DFT results

With r²SCAN+D3(BJ), we obtain for HfGeSeTe3 (Cmc21) a computed bandgap energy of 0.7 eV. With N12-SX, we obtain for NiPt3S4 (Fmmm) a computed bandgap energy of 1.3 eV.